First-principles data

We ran transition-state theory on rev-vdW-DF2//r2SCAN+rVV10 on the reaction [C4H12NSi]* + Mo(MeCp)(CO)2(NO) → [C4H12NSi]Mo(MeCp)(CO)(NO)* + CO (Mo(MeCp)(CO)2(NO) = dicarbonyl(methylcyclopentadienyl)(nitrosyl)molybdenum) at a full inhibitor layer of bis(dimethylamino)dimethylsilane (bound by SiMe2(NMe2)2 + H* → SiC4H12N* + C2H7N; 1.8 per nm²), less one molecule per cell, on amorphous Al2O3 with 7.2 OH per nm² (1.11 nm² cell, gas at 10 Pa) (remark: not checked against measurements; an unconfirmed saddle; one patch of a glass that a learned potential made; the slab has a lower form; with estimated vibrations) and found that its log10 of the net turnover frequency in s⁻¹ at 150 °C, neglecting competing reactions is -17.3, its log10 of the net turnover frequency in s⁻¹ at 250 °C, neglecting competing reactions is -14.4 and its log10 of the net turnover frequency in s⁻¹ at 350 °C, neglecting competing reactions is -12.4.

We ran r2SCAN ΔSCF on an Al atom (bonded to 4 O at 1.73 to 1.79 Å; 5.0 Å into the amorphous Al2O3 from the electrode's outer plane) in a stack of TiN(001)/a-Al₂O₃/TiN(001) MIM structure with 5.2 added oxygen atoms per nm² (remark: atoms' shifts narrowly missed their lab check; one small model of the interface; the stack has a lower, rebuilt form; the oxide's binding energies are probably too high) and found that its Al 2p binding energy relative to the Fermi level, calibrated to one measured line is 75.02 eV.